DFT results

compound & space group & system & method & remark & result \\
\hline
p(2×1)-O/Mo(110) (0.5 ML, threefold hollow) & - & C atom (bonded to 3 H and O) of intact adsorbed SiMe3(OMe), coverage 0.89 per nm² & r2SCAN+rVV10 & at best metastable, as a reacted form is lower & d_min(C–H) 1.09 Å; largest bond length d(C–H) 1.10 Å; d(C–O) 1.44 Å; height z (z = 0 at the top heavy atom of the adsorbate-free surface) 1.7 Å \\
ZB gallium arsenide & - & ruthenium on the gallium site, net spin 1 μB at charge 0 and 2 μB at charge -1 & DD-r2SCAN & the spin is unsure & transition level ε(0/1-) measured from the VBM 1.09 eV; transition level ε(0/1-) measured down from the CBM 0.26 eV \\
wurtzite GaN & P63mc & B on Ga's site next to a vacancy of N, charge +3, atom: B with 3 N at 1.52 to 1.53 Å, part of the defect & HSE06 ΔSCF on r2SCAN geometries & such values missed their lab check, which had only other elements & B 1s binding energy minus that of boron substituting for gallium in charge state 0 1.01 eV \\
baddeleyite-type hafnia & - & pair made of an oxygen self-interstitial and an oxygen self-interstitial, charge -1, spin 1/2, about C1 symmetry, nucleus: Hf with 7 O at 2.05 to 2.25 Å, 3.02 Å from the atom with the most spin & DFT-HSE06 & this charge is never the stable one; the isotropic part lacks core polarization & principal component of A(¹⁷⁷Hf) with the smallest absolute value -10.7 MHz; principal component of A(¹⁷⁷Hf) with the second-largest magnitude -11.3 MHz; ¹⁷⁷Hf A-tensor eigenvalue of largest magnitude -12.2 MHz \\
amorphous SiO2 with 4.1 OH per nm² & - & HfI4 adsorbed on a full inhibitor layer of butylphosphonic acid (bound by BuPO3H2 + OH* → PC4H10O3* + H2O; 3.4 per nm²), less one molecule per cell,, 1.45 nm² cell, gas at 10 Pa & transition-state theory on optB88-vdW//r2SCAN+rVV10 & not checked against measurements; one patch of a glass that a learned potential made; the slab has a lower form; with estimated vibrations & log10(θ) at adsorption-desorption equilibrium for the intact molecule, 250 °C, reactions ignored 0.0 \\
H₃PO₄-assisted hydrolysis of the Si–Si bond in the silicon cluster model Si(SiH₃)(OH)₂-SiH₃ in aqueous solution & - & 3 further explicit waters, etchant at 1 mol/L, direct path with no adduct & r2SCAN-D4/SMD//B3LYP-D4 & this method missed its lab check & activation free energy at 25 °C (largest rise from the reactants or any earlier minimum) 87.4 kJ mol⁻¹; log10 k (Eyring, per bond, k in s⁻¹, 25 °C, 1 M etchant) -2.5 \\
bare TiN(100) & - & reaction Ru(EtCp)2 → C14H17Ru* + H* (by C-H scission, on the surface's metal atoms; Ru(EtCp)2 = bis(ethylcyclopentadienyl)ruthenium) at a full inhibitor layer of 1,3-dimethylimidazol-2-ylidene (bound by IMe → C5H7N2* + ½ H2; 3.4 per nm²), 1.78 nm² cell & optB88-vdW//r2SCAN+rVV10 & not checked against measurements; its electronic state is in doubt & activation energy E_a referenced to the adsorbed state 2.14 eV \\
trimolybdenum silicide (Mo₃Si) & Pm3̄n, #223 & complex of one Si atom on an Mo site and one Mo vacancy & DFT-r2SCAN & not checked against measurements & activation volume for migration 1.8 Å3; harmonic transition state theory (hTST) attempt frequency 4.5 THz; modulus of the transition state's imaginary vibrational frequency 1.6 THz \\